Simulation summary

[DFT (PBEsol)] Li3Al2 in R-3m (remark: without LO-TO splitting): highest phonon wavenumber at q = 0 (without LO–TO splitting) = 397 cm-1